DFT results

scandium at a Σ7 (321)[-111] symmetrical tilt grain boundary in body-centered cubic molybdenum (substituting for Mo, 5.38 solute atoms per nm²) was studied in PBEsol + Landauer transport (remark: the same calculation in r2SCAN missed its lab check on pure metals' clean boundaries; the solute changed the boundary's structure; may not be converged), where its ΔRA relative to the clean boundary equals 0.157 fΩ m², its AR equals 0.895 fΩ m², its mean reflection coefficient for electrons equals 52.4 % and its area-normalised Landauer conductance, G/A equals 0.5856 ×10¹⁵ S/m². Mo at the grain boundary of a Σ7 (321)[-111] symmetric tilt bicrystal of fcc Ir (substituting for Ir, 3.62 solute atoms per nm²) was studied in PBEsol + Landauer transport (remark: the same calculation in r2SCAN missed its lab check on pure metals' clean boundaries; the solute hardly binds there; the solute's site lies off the boundary plane; may not be converged), where its ΔRA relative to the clean boundary equals 0.177 fΩ m², its AR equals 0.900 fΩ m², its mean reflection coefficient for electrons equals 64.5 % and its area-normalised Landauer conductance, G/A equals 0.7163 ×10¹⁵ S/m².